## clean titanium (0001) surface, ordered monolayer of the phosphonic acid C10H6F17O3P (R-PO(OH)2 → RPO3H* + ½ H2, R = 1H,1H,2H,2H-perfluorodecyl), surface density 2.69 molecules per nm², 1 in each cell
rev-vdW-DF2 results
remark: this kind of calculation missed its lab check; r2SCAN+rVV10's magnetism here may be an artefact; such tilts were far too large; a packing that reacted further is lower, so the layer may not last; without spin, though the layer may be magnetic
off-normal tilt of the molecular chains: 50 degrees

## the product complex of the gas-phase protolysis Rh(C2H4)2(acac) + HI → Rh(C2H4)2I + Hacac, singlet; Hacac: acetylacetone (enol), acac: acetylacetonate
ωB97M-V//ωB97X-D3(BJ) results
remark: not checked against measurements
298 K enthalpy referenced to the isolated reactants: -63.0 kJ/mol